| Compound | Symmetry | Functional | Electronic DOS in a window of about ±0.4 eV centered on the Fermi energy [states/eV per atom] |
|---|---|---|---|
| BaPtGe3 | Fmm2 | r²SCAN | 0.322 |